Relaxed structures from a DFT study of these cases:
- an O vacancy with added 2 H near the interface of HfO2 on Ge(001)
- an O vacancy near the interface of HfO2 on Ge(001)

They can include metastable forms and reference structures, such as a clean host or a free molecule. Learned potentials proposed many of the starting structures, and made any amorphous part.

A periodic cell (Ge88H6Hf37O85, charge -2), relaxed in r2SCAN:
216
Lattice="11.3521 0 0 0 11.3521 0 -0.0988 -0.4446 27.7928" pbc="T T T"
Ge 11.066 8.736 0.443
Ge 0.304 2.429 0.462
Ge 8.117 5.492 0.535
Ge 5.836 7.93 0.511
Ge 2.629 0.052 0.592
Ge 5.078 3.204 0.638
Ge 3.266 4.962 0.645
Ge 8.761 11.261 0.681
Ge 9.788 6.997 1.674
Ge 7.052 9.763 1.714
Ge 4.171 1.358 1.931
Ge 1.421 4.061 1.935
Ge 4.162 6.863 1.926
Ge 1.28 9.872 1.944
Ge 6.89 4.059 2.031
Ge 10.053 1.371 2.064
Ge 11.251 5.577 3.151
Ge 8.451 8.387 3.242
Ge 5.628 11.198 3.191
Ge 2.741 8.384 3.253
Ge 2.736 2.646 3.442
Ge 8.455 2.721 3.35
Ge 5.596 5.569 3.451
Ge 11.329 11.223 3.492
Ge 7.031 1.235 4.689
Ge 9.872 4.203 4.702
Ge 1.316 6.947 4.655
Ge 4.197 9.814 4.667
Ge 4.164 4.109 4.795
Ge 7.047 7.023 4.754
Ge 9.833 9.772 4.756
Ge 1.369 1.281 4.889
Ge 5.625 2.675 6.136
Ge 2.726 5.553 6.128
Ge 11.28 8.348 6.128
Ge 5.605 8.428 6.139
Ge 8.427 11.219 6.145
Ge 11.264 2.76 6.168
Ge 8.465 5.603 6.154
Ge 2.818 11.197 6.194
Ge 7.039 4.138 7.531
Ge 4.153 6.989 7.52
Ge 1.35 9.768 7.55
Ge 4.216 1.294 7.6
Ge 9.835 1.314 7.557
Ge 1.341 4.159 7.59
Ge 9.882 6.978 7.614
Ge 7.022 9.839 7.578
Ge 11.277 -0.133 8.929
Ge 5.573 5.554 8.915
Ge 5.616 -0.12 9.011
Ge 2.772 2.732 8.989
Ge 8.457 2.762 8.983
Ge 11.295 5.552 9.03
Ge 2.745 8.361 8.984
Ge 8.482 8.466 8.989
Ge 1.341 1.262 10.345
Ge 7.008 7.009 10.277
Ge 7.035 1.341 10.376
Ge 4.17 4.188 10.416
Ge 4.155 9.801 10.376
Ge 9.924 4.102 10.461
Ge 1.321 6.994 10.459
Ge 9.919 9.853 10.473
Ge 8.469 5.678 11.679
Ge 5.567 8.348 11.742
Ge 2.685 -0.189 11.769
Ge 8.535 0.048 11.812
Ge 5.587 2.727 11.779
Ge -0.029 2.587 11.875
Ge 2.688 5.543 11.875
Ge 0.058 8.502 11.947
Ge 7.139 4.16 13.03
Ge 7.014 9.919 12.983
Ge 3.997 1.378 13.104
Ge 9.912 6.991 13.23
Ge 1.38 4.015 13.316
Ge 4.078 7.03 13.257
Ge 9.94 1.234 13.496
Ge 1.175 10.164 13.496
Ge 5.469 -0.118 14.302
Ge 5.824 5.716 14.306
Ge 8.983 3.309 14.385
Ge 10.789 5.036 14.397
Ge 8.236 8.398 14.429
Ge 3.027 8.89 14.557
O 6.805 7.261 14.678
Ge 2.571 2.416 14.888
O 4.393 10.042 15.181
H 6.28 0.59 15.42
O 4.126 3.379 15.504
Ge 11.291 0.56 15.675
H 4.827 2.728 15.656
H 11.138 5.332 15.846
O 8.408 3.162 16.052
O 5.928 5.327 16.06
O 2.705 8.459 16.229
O 8.12 8.832 16.18
O 3.102 5.659 16.259
H 10.55 1.826 16.622
O 8.546 6.002 16.692
Hf 6.745 7.212 16.818
O 10.563 10.636 16.785
O 0.145 7.832 16.996
O 5.047 8.021 17.28
O 4.402 0.687 17.359
O 5.829 3.036 17.447
Hf 4.216 4.531 17.424
Hf 1.968 6.859 17.386
Hf 4.212 9.815 17.398
O 2.167 10.666 17.43
O 8.263 0.579 17.515
Hf 7.548 4.237 17.452
O 6.252 10.378 17.748
O 2.54 3.221 17.856
O 0.42 5.598 17.936
Hf 6.341 1.13 17.977
Hf 8.407 9.933 18.015
Hf 2.569 1.178 18.086
Hf 9.96 6.756 18.142
Hf 0.449 9.586 18.054
O 5.954 5.618 18.405
Hf 9.83 1.594 18.53
O 7.742 7.783 18.517
O 0.602 1.341 18.748
O 9.991 8.743 18.747
O 2.994 5.601 18.802
O 8.105 2.747 18.924
O 10.566 3.567 18.916
O 1.993 8.235 18.903
O 8.454 5.278 18.965
Hf 1.129 4.101 19.11
O 9.836 -0.245 19.38
O 4.085 9.889 19.481
O 5.816 0.924 19.874
Hf 6.924 6.513 19.909
O 0.977 10.316 19.914
O 2.993 1.059 20.006
O 4.358 3.704 19.981
O 7.61 10.15 19.962
O 10.318 6.35 20.098
Hf 9.232 4.079 20.446
O 5.994 8.177 20.537
Hf 5.713 10.258 20.649
Hf 2.498 9.127 20.694
Hf 0.832 0.86 20.814
O 10.145 1.881 20.803
O 1.336 2.866 20.81
O 1.388 5.35 20.826
Hf 3.485 5.411 20.803
Hf 4.554 2.07 21.029
Hf 9.219 10.303 21.14
O 7.984 5.537 21.326
O 3.402 7.342 21.307
O 5.459 5.789 21.467
O 10.554 4.447 21.946
Hf 10.941 6.682 21.935
O 9.418 8.462 21.927
O 8.125 3.131 22.026
O 0.878 8.334 22.005
O 4.164 9.58 22.033
O 1.967 10.905 22.103
O 10.825 -0.233 22.192
O 5.411 0.347 22.307
O 8.246 0.236 22.388
Hf 5.161 7.754 22.381
Hf 1.08 3.96 22.523
O 3.268 1.801 22.57
O 3.119 4.459 22.571
O 5.413 3.176 22.663
Hf 6.838 4.587 22.705
O 6.772 9.284 22.72
Hf 9.562 1.864 22.765
O 0.306 2.062 23.235
Hf 3.599 -0.093 23.362
O 0.858 5.854 23.448
O 6.76 6.76 23.39
Hf 0.62 9.822 23.358
O 9.574 6.438 23.479
Hf 8.359 8.148 23.722
Hf 6.735 -0.226 23.868
Hf 3.834 3.262 24.041
O 4.578 7.496 24.316
O 2.441 9.75 24.262
O 9.477 3.363 24.43
O 10.351 9.016 24.399
O 9.428 0.89 24.632
O 1.782 3.672 24.599
O 7.29 4.652 24.668
O 4.978 10.455 24.681
O 6.865 1.556 24.891
O 8.003 9.871 24.925
O 0.35 -0.196 25.047
O 2.997 1.377 24.957
O 4.737 4.761 25.015
Hf 1.022 1.726 25.141
Hf 9.275 5.35 25.123
Hf 6.019 6.296 25.312
Hf 1.44 5.704 25.405
O 8.099 7.01 25.537
Hf 3.625 8.819 25.597
Hf 9.803 10.537 25.6
Hf 8.443 2.27 25.781
O 2.194 7.468 25.828
O 10.984 5.66 26.096
O 10.994 2.327 26.608
O 5.219 7.824 26.664
O 8.57 4.08 26.945
O 2.461 4.784 26.894
H 0.274 7.926 26.918
O 8.571 0.488 27.01
H 5.453 2.363 27.022
O 3.319 9.971 27.211
O 1.465 0.849 27.57
O 6.639 6.017 27.606
O 9.877 9.688 27.59

A periodic cell (Ge88H6Hf37O85), relaxed in r2SCAN:
216
Lattice="11.3521 0 0 0 11.3521 0 -0.0988 -0.4446 27.7928" pbc="T T T"
Ge 0.36 2.408 0.527
Ge 5.886 7.894 0.525
Ge 11.132 8.701 0.504
Ge 5.117 3.181 0.629
Ge 3.303 4.96 0.572
Ge 8.175 5.487 0.558
Ge 2.654 0.019 0.652
Ge 8.825 11.233 0.703
Ge 9.831 6.979 1.722
Ge 7.093 9.745 1.724
Ge 4.215 1.342 1.948
Ge 1.478 4.077 1.927
Ge 4.194 6.829 1.928
Ge 6.932 4.032 2.034
Ge 1.319 9.845 2.015
Ge 10.092 1.347 2.107
Ge 11.295 5.553 3.18
Ge 5.67 11.176 3.209
Ge 2.784 8.344 3.29
Ge 8.48 8.372 3.269
Ge 2.782 2.649 3.442
Ge 8.482 2.688 3.379
Ge 5.623 5.531 3.459
Ge 0.007 11.202 3.546
Ge 7.063 1.2 4.723
Ge 9.911 4.171 4.725
Ge 1.354 6.913 4.694
Ge 4.239 9.787 4.691
Ge 4.197 4.083 4.83
Ge 7.072 6.992 4.763
Ge 9.857 9.745 4.796
Ge 1.419 1.279 4.902
Ge 5.654 2.639 6.163
Ge 11.305 2.731 6.197
Ge 2.753 5.519 6.175
Ge 8.492 5.574 6.166
Ge 11.308 8.316 6.155
Ge 5.632 8.385 6.162
Ge 2.855 11.179 6.21
Ge 8.447 11.178 6.193
Ge 7.063 4.113 7.544
Ge 4.256 1.255 7.637
Ge 9.872 1.281 7.574
Ge 1.368 4.124 7.646
Ge 9.906 6.942 7.635
Ge 4.183 6.955 7.56
Ge 1.383 9.744 7.559
Ge 7.041 9.774 7.622
Ge 11.304 11.176 8.945
Ge 2.827 2.702 9.034
Ge 8.487 2.736 8.981
Ge 5.602 5.513 8.951
Ge 2.765 8.34 9.006
Ge 8.492 8.387 9.038
Ge 11.291 5.514 9.072
Ge 5.633 11.164 9.054
Ge 1.362 1.231 10.347
Ge 7.08 1.297 10.351
Ge 7.023 6.93 10.358
Ge 4.17 9.737 10.442
Ge 9.876 4.099 10.503
Ge 4.225 4.159 10.48
Ge 1.353 6.95 10.466
Ge 9.929 9.811 10.476
Ge 2.736 -0.163 11.801
Ge 8.529 -0.013 11.807
Ge 0.001 2.609 11.822
Ge 5.678 2.653 11.793
Ge 8.411 5.589 11.846
Ge 5.623 8.306 11.809
Ge 2.735 5.552 11.917
Ge -0.037 8.351 11.934
Ge 7.031 9.904 13.037
Ge 4.078 1.371 13.137
Ge 7.146 4.008 13.247
Ge 1.405 3.974 13.29
Ge 4.256 6.909 13.344
Ge 9.849 6.951 13.345
Ge 1.38 9.8 13.348
Ge 9.968 1.252 13.374
Ge 5.464 -0.164 14.354
Ge 10.867 5.026 14.441
Ge 5.362 5.043 14.502
Ge 8.174 8.388 14.512
Ge 9.129 3.244 14.57
O 6.765 7.322 14.718
Ge 3.16 8.711 14.668
Ge 0.117 -0.044 14.845
Ge 2.838 2.602 14.89
H 1.184 1.027 15.216
O 4.329 10.038 15.222
O 4.199 3.84 15.264
H 6.269 0.482 15.496
H 2.63 5.3 15.509
H 11.219 5.304 15.898
O 5.902 5.353 16.177
O 2.908 5.773 16.297
O 2.614 8.5 16.329
O 8.127 8.876 16.269
O 8.88 3.024 16.371
O 10.757 10.805 16.385
O 8.502 5.963 16.707
Hf 6.688 7.234 16.765
O -0.039 8.007 17.128
O 8.017 0.537 17.25
O 5.055 8.159 17.225
O 4.346 0.682 17.319
O 5.789 3.111 17.445
Hf 7.561 4.286 17.476
Hf 4.093 9.889 17.507
O 2.056 10.738 17.533
Hf 4.258 4.592 17.575
Hf 1.765 7.049 17.562
O 2.572 3.418 17.84
Hf 2.442 1.322 17.886
O 0.456 1.833 17.929
Hf 6.249 1.213 17.977
Hf 9.706 1.733 17.996
O 0.317 5.649 17.968
Hf 0.207 9.886 18.087
Hf 8.204 9.983 18.104
Hf 9.822 6.921 18.201
O 6.123 10.385 18.211
O 5.957 5.642 18.462
O 7.745 7.764 18.52
O 3.171 5.979 18.729
O 9.847 -0.112 18.793
O 7.981 2.627 18.86
O 9.872 8.922 18.936
O 10.333 3.485 18.979
Hf 0.897 3.98 18.987
O 8.398 5.226 19.027
O 1.721 8.456 19.001
O 3.958 9.918 19.532
O 2.784 1.164 19.831
O 4.271 3.805 19.818
O 5.699 1.038 19.873
Hf 6.9 6.514 19.966
O 10.215 6.565 20.077
O 7.787 10.346 20.116
O 0.546 10.571 20.076
Hf 9.027 3.921 20.509
O 6.044 8.236 20.529
O 1.338 5.335 20.648
Hf 5.759 10.305 20.555
O 1.15 2.885 20.7
Hf 3.394 5.516 20.714
Hf 2.449 9.164 20.786
O 10.184 1.432 20.922
Hf 4.388 2.144 20.908
Hf 9.668 10.438 20.901
Hf 0.952 0.934 21.205
O 3.345 7.417 21.335
O 7.863 5.397 21.358
O 5.379 5.827 21.451
O 10.46 4.468 21.787
Hf 10.851 6.786 21.893
O 9.495 8.603 21.926
O 0.874 8.326 22.003
O 4.239 9.615 22.003
O 8.064 3.01 22.104
O 2.038 10.774 22.126
O 5.442 0.38 22.284
O 3.091 1.726 22.406
Hf 0.968 4.03 22.433
O 3.018 4.395 22.403
Hf 5.174 7.793 22.391
O 10.926 -0.35 22.501
O 8.396 0.082 22.46
O 5.288 3.114 22.546
Hf 9.495 1.707 22.834
Hf 6.705 4.53 22.776
O 6.751 9.245 22.812
O 0.357 2.025 23.084
O 6.772 6.742 23.345
Hf 3.674 -0.107 23.363
O 0.801 5.879 23.371
O 9.524 6.466 23.409
Hf 0.684 9.678 23.517
Hf 8.39 8.23 23.672
Hf 6.795 -0.224 23.802
Hf 3.704 3.269 23.926
O 2.585 9.709 24.241
O 4.626 7.532 24.325
O 9.648 3.422 24.453
O 1.688 3.694 24.511
O 10.425 8.9 24.523
O 7.315 1.547 24.723
O 7.349 4.652 24.675
O 4.817 4.753 24.688
O 5.036 10.549 24.726
O 9.893 0.976 24.774
O 2.909 1.411 24.84
O 8.126 9.949 24.9
Hf 0.882 1.673 25.068
Hf 9.292 5.404 25.081
O 0.532 -0.341 25.194
Hf 1.431 5.717 25.346
Hf 6.077 6.319 25.267
O 8.082 7.057 25.496
Hf 3.672 8.812 25.643
Hf 9.906 10.487 25.659
O 2.192 7.487 25.751
Hf 8.731 2.301 25.852
O 11.002 5.713 26.071
O 11.037 2.346 26.68
O 5.243 7.773 26.681
O 2.585 4.808 26.778
O 8.682 0.456 27.026
H 5.503 2.329 27.018
O 8.655 4.119 26.952
H 0.372 7.882 26.999
O 3.332 9.937 27.262
O 6.703 6.002 27.617
O 9.94 9.639 27.635
O 1.484 0.809 27.655

A periodic cell (Ge88H6Hf37O85), relaxed in r2SCAN:
216
Lattice="11.3521 0 0 0 11.3521 0 -0.0988 -0.4446 27.7928" pbc="T T T"
Ge 11.079 8.74 0.447
Ge 0.33 2.419 0.455
Ge 8.139 5.492 0.527
Ge 5.855 7.923 0.51
Ge 2.643 0.046 0.61
Ge 5.1 3.189 0.63
Ge 3.289 4.957 0.614
Ge 8.777 11.267 0.669
Ge 9.806 6.993 1.677
Ge 7.071 9.76 1.708
Ge 4.192 1.351 1.937
Ge 1.443 4.062 1.915
Ge 4.18 6.846 1.922
Ge 6.912 4.048 2.024
Ge 1.294 9.862 1.957
Ge 10.074 1.365 2.061
Ge 11.27 5.564 3.147
Ge 8.463 8.379 3.241
Ge 5.647 11.184 3.193
Ge 2.756 8.363 3.257
Ge 2.753 2.645 3.432
Ge 8.472 2.703 3.353
Ge 5.608 5.546 3.451
Ge -0.013 11.212 3.502
Ge 7.05 1.211 4.696
Ge 9.896 4.183 4.702
Ge 1.335 6.923 4.661
Ge 7.062 7.003 4.749
Ge 4.218 9.793 4.668
Ge 4.176 4.089 4.808
Ge 9.843 9.753 4.765
Ge 1.395 1.275 4.884
Ge 5.64 2.645 6.141
Ge 2.735 5.53 6.148
Ge 8.481 5.581 6.149
Ge 11.295 8.322 6.128
Ge 5.616 8.393 6.14
Ge 11.29 2.74 6.175
Ge 2.839 11.181 6.191
Ge 8.434 11.186 6.164
Ge 7.053 4.115 7.522
Ge 4.171 6.958 7.536
Ge 1.371 9.745 7.536
Ge 4.243 1.256 7.617
Ge 9.862 1.284 7.55
Ge 1.354 4.133 7.622
Ge 9.902 6.944 7.617
Ge 7.028 9.784 7.597
Ge 5.592 5.515 8.925
Ge 11.299 11.18 8.922
Ge 2.812 2.707 9.006
Ge 8.48 2.737 8.958
Ge 2.753 8.341 8.983
Ge 8.489 8.399 9.008
Ge 5.622 11.166 9.04
Ge 11.284 5.518 9.065
Ge 1.351 1.238 10.328
Ge 7.079 1.296 10.332
Ge 7.025 6.937 10.316
Ge 4.215 4.154 10.449
Ge 4.154 9.732 10.428
Ge 9.873 4.084 10.491
Ge 1.351 6.961 10.456
Ge 9.93 9.814 10.455
Ge 2.723 -0.154 11.784
Ge 8.54 -0.008 11.788
Ge -0.005 2.59 11.833
Ge 5.671 2.655 11.764
Ge 8.408 5.592 11.803
Ge 5.625 8.297 11.776
Ge 2.736 5.547 11.889
Ge -0.035 8.368 11.93
Ge 7.046 9.893 12.996
Ge 4.087 1.363 13.118
Ge 7.154 4.005 13.197
Ge 1.413 3.977 13.273
Ge 4.282 6.877 13.312
Ge 9.854 6.931 13.31
Ge 9.948 1.239 13.407
Ge 1.36 9.847 13.363
Ge 5.502 -0.164 14.327
Ge 10.858 5.005 14.419
Ge 5.393 5.002 14.511
Ge 8.174 8.356 14.458
Ge 9.092 3.245 14.565
Ge 3.19 8.718 14.57
O 6.739 7.321 14.688
Ge 2.835 2.582 14.87
Ge 0.059 -0.056 14.952
O 4.404 9.994 15.187
O 4.25 3.765 15.268
H 1.092 1.044 15.357
H 6.309 0.515 15.462
H 2.851 5.335 15.45
H 11.225 5.303 15.867
O 5.948 5.295 16.192
O 2.673 8.435 16.216
O 8.16 8.86 16.201
O 8.749 3.06 16.314
O 3.006 5.677 16.333
O 10.726 10.743 16.501
O 8.521 5.987 16.671
Hf 6.698 7.219 16.728
O 0.08 7.966 17.047
O 4.36 0.656 17.329
O 4.998 8.002 17.278
Hf 4.158 9.802 17.431
O 2.132 10.659 17.423
O 5.843 3.037 17.483
Hf 7.595 4.25 17.471
Hf 1.842 7.022 17.476
O 8.219 0.595 17.555
Hf 4.298 4.467 17.596
O 2.551 3.265 17.827
O 6.205 10.345 17.795
Hf 6.272 1.102 17.938
O 0.362 5.676 17.931
Hf 2.51 1.2 18.015
Hf 8.29 9.913 18.039
Hf 0.303 9.791 18.092
Hf 9.893 6.808 18.156
O 5.887 5.589 18.508
O 7.688 7.795 18.476
O 0.543 1.394 18.612
Hf 9.78 1.655 18.599
O 2.965 5.675 18.774
O 9.917 8.754 18.805
O 10.557 3.612 18.921
O 1.895 8.342 18.945
O 8.108 2.82 19.013
O 8.419 5.337 18.957
Hf 1.12 4.168 19.079
O 9.922 11.037 19.149
O 4.062 9.918 19.498
O 5.777 0.949 19.841
O 2.952 1.116 19.938
O 4.316 3.749 19.856
Hf 6.886 6.557 19.912
O 0.964 10.435 19.937
O 7.639 10.225 19.999
O 10.269 6.351 20.105
Hf 9.209 4.161 20.449
O 5.986 8.226 20.534
O 10.12 1.764 20.724
O 1.311 2.931 20.742
Hf 2.486 9.201 20.731
Hf 5.716 10.291 20.662
O 1.368 5.417 20.8
Hf 3.473 5.489 20.778
Hf 0.9 0.927 20.864
Hf 4.533 2.118 20.974
Hf 9.341 10.319 21.053
O 7.944 5.566 21.323
O 3.386 7.402 21.297
O 5.429 5.827 21.473
O 10.552 4.453 21.932
Hf 10.96 6.718 21.922
O 9.423 8.516 21.899
O 8.15 3.157 22.027
O 0.872 8.379 21.988
O 4.172 9.618 22.042
O 1.993 10.928 22.106
O 10.862 -0.221 22.199
O 5.423 0.391 22.283
O 8.3 0.209 22.355
Hf 5.162 7.789 22.396
O 3.25 1.82 22.504
Hf 1.076 4.002 22.493
O 3.118 4.468 22.496
O 5.402 3.194 22.584
Hf 9.561 1.855 22.746
Hf 6.825 4.602 22.71
O 6.747 9.295 22.73
O 0.335 2.061 23.136
Hf 3.626 -0.061 23.37
O 0.875 5.885 23.423
O 9.591 6.474 23.448
O 6.77 6.78 23.378
Hf 0.637 9.841 23.385
Hf 8.367 8.182 23.7
Hf 6.763 -0.201 23.838
Hf 3.828 3.288 23.986
O 4.592 7.521 24.32
O 2.474 9.775 24.257
O 9.536 3.378 24.416
O 10.371 9.03 24.395
O 1.779 3.697 24.544
O 9.482 0.915 24.613
O 7.329 4.665 24.655
O 5.006 10.505 24.677
O 6.926 1.59 24.837
O 2.992 1.417 24.911
O 4.781 4.779 24.902
O 8.029 9.903 24.902
O 0.376 -0.176 25.04
Hf 1.01 1.754 25.092
Hf 9.303 5.375 25.097
Hf 6.05 6.319 25.303
Hf 1.463 5.729 25.39
O 8.117 7.035 25.508
Hf 3.643 8.839 25.608
Hf 9.82 10.554 25.598
Hf 8.488 2.296 25.768
O 2.202 7.496 25.814
O 11.01 5.678 26.076
O 11.029 2.331 26.595
O 5.231 7.822 26.663
O 2.524 4.789 26.841
O 8.604 4.099 26.926
H 0.291 7.928 26.925
O 8.6 0.501 26.993
H 5.478 2.341 27.016
O 3.339 9.978 27.221
O 1.481 0.831 27.578
O 6.666 6.02 27.59
O 9.894 9.691 27.581

A periodic cell (Ge88H6Hf37O85), relaxed in r2SCAN:
216
Lattice="11.3521 0 0 0 11.3521 0 -0.0988 -0.4446 27.7928" pbc="T T T"
Ge 0.293 2.434 0.474
Ge 8.106 5.506 0.547
Ge 5.823 7.938 0.521
Ge 11.067 8.742 0.458
Ge 2.616 0.064 0.605
Ge 5.076 3.212 0.645
Ge 3.259 4.973 0.641
Ge 8.763 11.258 0.694
Ge 9.786 7.002 1.686
Ge 7.048 9.766 1.722
Ge 4.17 1.365 1.937
Ge 1.419 4.069 1.937
Ge 4.156 6.865 1.939
Ge 6.888 4.064 2.043
Ge 1.276 9.881 1.964
Ge 10.051 1.371 2.079
Ge 11.252 5.579 3.159
Ge 5.628 11.202 3.197
Ge 2.739 8.388 3.266
Ge 8.448 8.39 3.252
Ge 2.736 2.654 3.445
Ge 8.454 2.721 3.362
Ge 5.593 5.572 3.463
Ge 11.327 11.228 3.515
Ge 7.033 1.231 4.699
Ge 9.88 4.2 4.711
Ge 1.319 6.945 4.665
Ge 4.202 9.815 4.676
Ge 4.166 4.108 4.806
Ge 7.049 7.023 4.765
Ge 9.829 9.769 4.77
Ge 1.379 1.29 4.9
Ge 5.631 2.672 6.142
Ge 2.732 5.554 6.14
Ge 11.283 8.344 6.133
Ge 11.275 2.761 6.185
Ge 8.47 5.598 6.16
Ge 5.607 8.425 6.151
Ge 2.827 11.2 6.202
Ge 8.425 11.211 6.162
Ge 7.048 4.131 7.535
Ge 4.165 6.981 7.535
Ge 1.359 9.763 7.545
Ge 4.231 1.289 7.611
Ge 9.845 1.304 7.56
Ge 1.358 4.16 7.609
Ge 9.891 6.968 7.618
Ge 7.021 9.824 7.602
Ge 5.59 5.543 8.924
Ge 11.291 11.207 8.926
Ge 5.621 -0.126 9.037
Ge 2.802 2.734 9.002
Ge 8.472 2.754 8.982
Ge 11.3 5.548 9.045
Ge 2.753 8.363 8.984
Ge 8.48 8.431 9.002
Ge 1.347 1.265 10.329
Ge 7.024 6.969 10.311
Ge 7.05 1.345 10.38
Ge 4.205 4.185 10.439
Ge 4.159 9.781 10.396
Ge 9.927 4.096 10.465
Ge 1.347 6.987 10.461
Ge 9.918 9.841 10.453
Ge 8.476 5.624 11.732
Ge 5.591 8.333 11.748
Ge 2.724 -0.131 11.766
Ge 8.515 0.002 11.794
Ge 5.628 2.72 11.812
Ge 0.017 2.609 11.862
Ge 2.707 5.535 11.88
Ge -0.024 8.414 11.928
Ge 7.03 9.886 13.004
Ge 4.043 1.379 13.14
Ge 7.204 4.083 13.131
Ge 1.435 4.001 13.328
Ge 9.899 6.937 13.294
Ge 4.149 6.971 13.25
Ge 9.913 1.256 13.398
Ge 1.343 9.909 13.361
Ge 5.499 -0.139 14.317
Ge 5.872 5.667 14.339
Ge 10.873 5.019 14.44
Ge 9.092 3.282 14.532
Ge 8.238 8.373 14.464
Ge 3.142 8.781 14.596
O 6.808 7.243 14.691
Ge 2.696 2.487 14.924
Ge 0.006 -0.048 14.952
O 4.402 10.03 15.182
H 6.309 0.558 15.438
H 1.001 1.072 15.377
O 4.248 3.457 15.463
H 4.951 2.813 15.651
H 11.213 5.305 15.893
O 5.987 5.318 16.093
O 2.689 8.468 16.245
O 8.097 8.837 16.194
O 8.722 3.08 16.26
O 3.161 5.673 16.259
O 10.762 10.605 16.472
O 8.574 5.995 16.69
Hf 6.737 7.213 16.844
O 0.179 7.795 16.944
O 5.049 8.049 17.255
O 4.418 0.727 17.379
O 5.898 3.043 17.404
Hf 1.99 6.834 17.389
Hf 4.221 9.849 17.428
O 2.2 10.708 17.358
Hf 7.614 4.248 17.468
Hf 4.258 4.541 17.45
O 8.301 0.577 17.55
O 6.248 10.402 17.746
O 2.561 3.246 17.831
O 0.43 5.586 17.941
Hf 0.502 9.586 17.935
Hf 6.356 1.15 18.011
Hf 2.56 1.207 18.056
Hf 9.991 6.766 18.127
Hf 8.35 9.919 18.066
O 5.961 5.636 18.419
O 7.728 7.8 18.537
O 0.549 1.412 18.643
O 10.006 8.781 18.589
Hf 9.779 1.618 18.667
O 3.018 5.621 18.795
O 10.522 3.595 18.935
O 1.997 8.268 18.855
O 8.055 2.759 18.986
O 8.448 5.301 18.986
Hf 1.11 4.069 19.106
O 9.842 -0.269 19.378
O 4.084 9.908 19.492
O 0.995 10.351 19.818
O 5.799 0.928 19.894
O 4.353 3.706 19.949
Hf 6.913 6.533 19.937
O 2.955 1.081 19.977
O 7.595 10.165 19.985
O 10.321 6.441 20.091
Hf 9.196 4.106 20.483
O 5.979 8.192 20.553
Hf 2.477 9.138 20.68
Hf 5.697 10.27 20.7
Hf 0.835 0.83 20.784
O 10.072 1.868 20.783
O 1.272 2.837 20.802
O 1.387 5.316 20.789
Hf 3.478 5.418 20.791
Hf 4.531 2.084 21.032
Hf 9.195 10.339 21.183
O 3.378 7.352 21.287
O 7.972 5.563 21.354
O 5.443 5.799 21.471
O 10.541 4.475 21.937
Hf 10.915 6.712 21.947
O 9.391 8.498 21.936
O 0.855 8.361 21.98
O 4.135 9.585 22.04
O 8.111 3.155 22.052
O 1.955 10.902 22.068
O 10.829 -0.212 22.175
O 5.386 0.363 22.325
O 8.228 0.263 22.417
Hf 5.126 7.762 22.392
Hf 1.069 3.968 22.512
O 3.105 4.449 22.546
O 3.234 1.807 22.556
O 5.394 3.179 22.655
Hf 6.808 4.602 22.727
O 6.742 9.313 22.724
Hf 9.544 1.89 22.803
O 0.272 2.089 23.245
Hf 3.574 -0.08 23.368
O 0.855 5.869 23.425
O 6.734 6.783 23.396
Hf 0.605 9.833 23.36
O 9.555 6.463 23.488
Hf 8.329 8.165 23.736
Hf 6.707 -0.207 23.902
Hf 3.813 3.269 24.038
O 4.553 7.513 24.325
O 2.421 9.764 24.255
O 9.453 3.376 24.442
O 10.339 9.034 24.395
O 9.418 0.905 24.645
O 1.769 3.688 24.588
O 7.27 4.676 24.678
O 4.95 10.475 24.693
O 2.978 1.391 24.95
O 6.857 1.572 24.918
O 7.99 9.889 24.934
O 0.337 -0.178 25.037
O 4.721 4.778 24.983
Hf 1.001 1.745 25.147
Hf 9.255 5.369 25.134
Hf 5.996 6.313 25.322
Hf 1.429 5.719 25.397
O 8.077 7.032 25.541
Hf 3.6 8.833 25.609
Hf 9.796 10.547 25.61
Hf 8.439 2.279 25.812
O 2.163 7.49 25.82
O 10.974 5.671 26.085
O 10.977 2.334 26.621
O 5.189 7.83 26.676
O 2.462 4.806 26.887
H 0.286 7.928 26.939
O 8.571 0.491 27.025
H 5.46 2.367 27.033
O 8.56 4.099 26.951
O 3.293 9.982 27.218
O 1.452 0.856 27.578
O 6.629 6.03 27.615
O 9.878 9.689 27.597
